First-principles data

Within r2SCAN+rVV10, SrHgCdF6 in P-6 is found to have a volume per atom of 12.8 Å^3/atom.